Computed values

Calculations on tetragonal IrIn$_5$ [I4/mcm, #140] with DFT-r2SCAN yield an energy of formation of -0.18 eV per atom. With r2SCAN+U, we obtain for monoclinic Rb$_8$Ni$_3$O$_8$ [C2/m, #12] a net moment of 0.00 μB per atom. With DFT-r2SCAN, we obtain for tetragonal Lu$_2$PoO$_2$ [I4/mmm, #139] a field gradient Vzz (O) of 0.50 ×10²¹ V/m², a field gradient's asymmetry (O) of 0.00, a quadrupole coupling size (O) of 0.307 MHz and a highest NQR line (O) of 0.092 MHz. With DFT-r2SCAN, we obtain for trigonal LaMgAg$_2$In$_2$ [P$\bar{3}$m1, #164] an energy of formation of -0.37 eV per atom.